DFT results

Ba3SrLi3AgAs4 [Cm] by HSE06 (remark: doubtful: it includes the strain energy of another functional's geometry) -> mixing energy relative to Ba4Li3AgAs4 and Sr4Li3AgAs4 in the Imm2 structure 4.790 meV per atom
BaSr3Li3AgAs4 [Cm] by HSE06 (remark: doubtful: it includes the strain energy of another functional's geometry) -> mixing energy relative to Ba4Li3AgAs4 and Sr4Li3AgAs4 in the Imm2 structure 3.980 meV per atom